Crystal, Case, Functional, d(Ge–H) of the new bond in the product [Å]
"Ge(111), with one H on each top Ge atom", "etch step (*Ge)Si(OH)3 + HCl(g) → *GeH + SiCl(OH)3(g) (HCl breaking the last Si-Ge back bond), 1.25 nm² cell", r2SCAN+rVV10, 1.54